First-principles data

Compound	System	Theory	Remark	Initial-state O 1s binding-energy shift (relative to its element's mean in the defect-free film) [eV]	Initial-state O 1s binding-energy shift (relative to the same atom without the defect) [eV]
melt-quenched amorphous InGaZnO4 (quench rate 270 K/ps)	O atom (bonded to 2 In and 1 Ga; 3.90 Å from the defect) at an O vacancy (charge 0; the missing O was bonded to 2 In, 1 Ga and 1 Zn; nearest metals Zn at 1.8 Å, In at 1.9 Å, In at 2.7 Å, Ga at 3.3 Å and Ga at 3.5 Å)	r2SCAN	not checked against measurements; a learned potential made the glass; includes a lasting rearrangement of the glass; with the core hole its sign may differ	-0.53	-0.16